{"compound": "α-quartz SiO2(0001) with 9.7 geminal silanols per nm²", "system": "etch step (*O)2SiF2 + H2S(g) → (*O)SiF2(SH) + *OH (H2S breaking the Si-O back bond), 1.44 nm² cell", "method": "r²SCAN+rVV10", "ZPE correction to E_a (adsorbed state → TS) [eV]": -0.06, "transition-state ZPVE relative to that of the separated reactants [eV]": 0.01, "zero-point energy term in the adsorption energy of the pre-reaction complex [eV]": 0.06, "ZPE correction to the reaction energy (separated reactants → product) [eV]": 0.13}
{"compound": "bare Si(001)-2×1 surface", "system": "reaction AsH3(g) → AsH2* + H* (dissociative adsorption; AsH2 goes to the Si atom and H to the Ge atom) at the two atoms of one dimer (bare Si and bare Ge), in-plane supercell area 2.36 nm²", "method": "r²SCAN+rVV10", "zero-point vibrational energy (ZPVE) correction to the barrier height, measured from the adsorbed state [eV]": -0.09, "change in the transition-state energy on including ZPE, versus separated reactants [eV]": -0.02, "ZPE shift of the initial-state adsorption energy (before reaction) [eV]": 0.07, "zero-point energy correction to the reaction energy from the separated reactants to the product [eV]": 0.06}
{"compound": "bare α-MoO3(010)", "system": "ligand transfer O* + NbF5 → O-NbF4* + F*, which hands F to a top Mo atom (originally bonded to 6 O), 1.29 nm² cell", "method": "r²SCAN+rVV10", "remark": "the slab may be too thin", "ΔZPE of activation from the adsorbed state [eV]": 0.01, "difference in zero-point vibrational energy between the transition state and the separated reactants [eV]": 0.03, "zero-point energy change upon adsorption prior to reaction [eV]": 0.03, "zero-point energy correction to the reaction energy, from separated reactants to product [eV]": 0.03}
{"compound": "otherwise clean Ge(001)-2×1 with its in-plane lattice constant strained by −1.5%", "system": "reaction BH2* → BH* + H* (decomposition of an adsorbed fragment; the group's H moves to a surface Ge atom that is three or more bonds from its site, and its B atom bonds to a surface Ge atom that is two bonds from its site) at the two atoms of one dimer (Ge-BH2 and Ge-H), in-plane supercell area 2.48 nm²", "method": "r²SCAN+rVV10", "remark": "the surface rearranged as it relaxed", "ZPVE correction to the activation barrier [eV]": -0.13}
{"compound": "2×2 Ga adatom structure of clean GaN(0001)", "system": "reaction N2H4(g) → N2H3* + H* (dissociative adsorption; N2H3 goes to the Ga rest atom and H to the Ga adatom) at an adatom and the nearest rest atom (bare Ga and bare Ga), in-plane supercell area 1.05 nm²", "method": "r²SCAN+rVV10", "zero-point vibrational energy (ZPVE) correction to the barrier height, measured from the adsorbed state [eV]": -0.22, "change in the transition-state energy on including ZPE, versus separated reactants [eV]": -0.14, "ZPE shift of the initial-state adsorption energy (before reaction) [eV]": 0.09, "zero-point energy correction to the reaction energy from the separated reactants to the product [eV]": -0.10}
{"compound": "clean Si(001)-(2×1) with one subsurface Sn atom just below the reaction site", "system": "reaction PH3(g) → PH2* + H* (dissociative adsorption) at the two atoms of one dimer (bare Si and bare Si), in-plane supercell area 2.36 nm²", "method": "r²SCAN+rVV10", "remark": "the adsorbed state is at another site", "zero-point vibrational energy (ZPVE) correction to the barrier height, measured from the adsorbed state [eV]": -0.09, "ZPE shift of the initial-state adsorption energy (before reaction) [eV]": 0.09}
{"compound": "clean GaAs(001)-β2(2×4)", "system": "reaction H2S(g) → SH* + H* (dissociative adsorption; SH goes to the Ga atom and H to the As atom) at a threefold atom at the trench's edge and the dimer atom that it bears (bare Ga and bare As), 2.55 nm² cell", "method": "r²SCAN+rVV10", "zero-point vibrational energy (ZPVE) correction to the barrier height, measured from the adsorbed state [eV]": -0.09, "change in the transition-state energy on including ZPE, versus separated reactants [eV]": -0.03, "ZPE shift of the initial-state adsorption energy (before reaction) [eV]": 0.07, "zero-point energy correction to the reaction energy from the separated reactants to the product [eV]": 0.05}
{"compound": "otherwise clean InP(001)-2×4 with mixed dimers", "system": "reaction H2(g) + CH3* → H* + CH4(g) (exchange with a surface group; the molecule's H atom bonds to the surface group's C atom, and the rest of the molecule stays on the surface) at a surface In atom, a neighbouring P bears H, 2.77 nm² cell", "method": "r²SCAN+rVV10", "zero-point vibrational energy (ZPVE) correction to the barrier height, measured from the adsorbed state [eV]": 0.00, "change in the transition-state energy on including ZPE, versus separated reactants [eV]": 0.06, "ZPE shift of the initial-state adsorption energy (before reaction) [eV]": 0.06, "change in the reaction energy on including ZPE, for separated reactants going to separated products [eV]": 0.14}
{"compound": "amorphous InGaZnO₄ with 6.9 OH/nm²", "system": "reaction O-ZnEt* + H2O → O-Zn(OH)* + C2H6 (co-reactant's ligand exchange; following O-H* + ZnEt2 → O-ZnEt* + C2H6; the grafted Zn is bonded to two O of the surface), in-plane supercell area 1.16 nm²", "method": "r²SCAN+rVV10", "remark": "one patch of a glass that a learned potential made", "zero-point vibrational energy (ZPVE) correction to the barrier height, measured from the adsorbed state [eV]": -0.12, "change in the transition-state energy on including ZPE, versus separated reactants [eV]": 0.00, "ZPE shift of the initial-state adsorption energy (before reaction) [eV]": 0.13, "change in the reaction energy on including ZPE, for separated reactants going to separated products [eV]": 0.09}
{"compound": "Ir(111) clean surface", "system": "reaction NMe2* → MeN=CH2* + H* (ligand's decomposition on a metal; following HNMe2 → NMe2* + H), in-plane supercell area 1.02 nm²", "method": "r²SCAN+rVV10", "ZPVE correction to the activation barrier [eV]": -0.10, "ZPE correction to the reaction energy [eV]": -0.12}
{"compound": "bare a-HfO₂ slab", "system": "etch step Cl2(g) → Cl (on 1 Hf and 1 O) + Cl (on 1 Hf) (Cl2 breaking its Cl-Cl bond), 1.19 nm² slab cell", "method": "r²SCAN+rVV10", "remark": "one patch of a glass that a learned potential made", "ΔZPE of activation from the adsorbed state [eV]": 0.00, "difference in zero-point vibrational energy between the transition state and the separated reactants [eV]": 0.02, "zero-point energy change upon adsorption prior to reaction [eV]": 0.02, "zero-point energy correction to the reaction energy, from separated reactants to product [eV]": 0.04}
{"compound": "Si(001)-(2×1) with no spectator adsorbates around the reaction site", "system": "reaction SiH2Cl* → SiH2* + Cl* (decomposition of an adsorbed fragment; the group's Cl moves to a surface Si atom that is two bonds from its site, and its Si atom bonds to a surface Si atom that is bonded to its site) at neighbouring atoms of two dimers in one row (Si-SiH2Cl and Si-Cl), in-plane supercell area 2.36 nm²", "method": "r²SCAN+rVV10", "remark": "its electronic state is in doubt", "ZPVE correction to the activation barrier [eV]": -0.02, "ZPE correction to the reaction energy [eV]": -0.01}